Simulation summary

| crystal | space group | case | functional | result |
|---|---|---|---|---|
| SrMg2As2 | P-3m1 | (11-20) surface, 8.8 Å film | HISS | ionization potential 4.82 eV |
| NbO | Pm-3m | Mg substituting for Nb, 1 in 12 | DFT (LDA) | density of states within about 0.4 eV of the Fermi level 0.395 states/eV per atom |